Calculations on caesium arsenide in Fm-3m, no. 225 with DFT-r2SCAN yield a density of 4.54 g/cm³, an energy above competing phases of 27 meV/atom and a cohesive energy of 1.62 eV/atom.
Calculations on P14 S6 in P1, no. 1 with r²SCAN+D4 yield a density of 2.18 g/cm³.
Calculations on Mg2 Si2 Sr1 in I4/mmm, no. 139 with DFT-HSE06 yield a calculated band gap of 0.00 eV.
Calculations on cesium chloride in I4/mmm, no. 139 with DFT-PBE yield a formation energy of -1.96 eV/atom. In the lab, CsCl (Pm-3m) shows a formation enthalpy of -443.04 kJ/mol (298 K).
With DFT-PBE, we obtain for Co1 Fe3 O6 in R3, no. 146 a magnetic moment of 0.50 μB/atom.
Calculations on Al3 Fe1 O6 in R-3c, no. 167 with r²SCAN+U yield a largest atomic moment of 3.95 μB, a magnetisation of 0.00 T and a lead of parallel spins over the best other order of -7.6 meV per magnetic atom.
With DFT-r2SCAN, we obtain for Cu3 O12 Ru4 in Im-3, no. 204 (no spin) a formation energy of -0.99 eV/atom.
With DFT-r2SCAN, we obtain for Pt2SnSi in Pmn21 a calculated band gap of 0.00 eV.
With DFT-r2SCAN, we obtain for Ba2Ca5LaRu in Cmcm a magnetic moment of 0.00 μB/atom.
With DFT-r2SCAN, we obtain for Ag1 Ba2 F6 in I4/mmm, no. 139 (remark: the magnetic order is undecided) a magnetic moment of 0.11 μB/atom.
With r²SCAN+U, we obtain for Cu1 La2 O6 Ti1 in P2/m, no. 10 a formation energy of -3.08 eV/atom.
Calculations on Al1 Cd2 Cs1 Te4 in C2221, no. 20 with DFT-r2SCAN yield a density of 5.09 g/cm³, an energy above competing phases of 48 meV/atom and a cohesive energy of 2.68 eV/atom.
Calculations on Ba1 O6 Te2 in Cmcm, no. 63 with r²SCAN+rVV10 yield a density of 6.22 g/cm³, an energy above competing phases of 111 meV/atom and a cohesive energy of 4.35 eV/atom.
With DFT-r2SCAN, we obtain for Na1 O6 V1 W1 in P-1, no. 2 a formation energy of -2.41 eV/atom.
Calculations on Mn2O3 in C2/c with r²SCAN+U yield a density of 5.05 g/cm³ and an energy above competing phases of 35 meV/atom. In the lab, Mn2O3 (bixbyite, Tl2O3 type, Ia-3) shows a density of 5.032 g/cm³ (298 K, X-ray density).
With DFT-r2SCAN, we obtain for Ba2 Ni1 O6 Sn1 in Fm-3m, no. 225 a density of 6.73 g/cm³ and a cohesive energy of 4.86 eV/atom.
Calculations on I2 Nb1 Te2 Zr1 in Imm2, no. 44 with DFT-HSE06 yield a calculated least direct gap of 1.11 eV.
With DFT-r2SCAN, we obtain for Ga4 Mn1 Pd1 in F222, no. 22 a formation energy of -0.25 eV/atom.
Calculations on Cs1 Mn1 O3 Tl1 in P21/m, no. 11 with r²SCAN+U yield a formation energy of -1.62 eV/atom.
With r²SCAN+rVV10, we obtain for RbAu2IBr6 in P1 a calculated band gap of 0.84 eV.
With DFT-r2SCAN, we obtain for SrTi2OF5 in I4mm a volume of 13.2 Å³/atom.
Calculations on bismuth selenobromide in Pnma, no. 62 with DFT-r2SCAN yield an electronic permittivity by r2SCAN of 7.97.
With r²SCAN+U+rVV10, we obtain for F1 O3 V2 in Pca21, no. 29 a formation energy of -2.61 eV/atom.
With G₀W₀@r²SCAN, we obtain for delafossite AgTaN2 a least direct gap by G0W0 from r2SCAN of 1.90 eV and an excess of the least direct gap over the band gap by G0W0 from r2SCAN of 0.47 eV.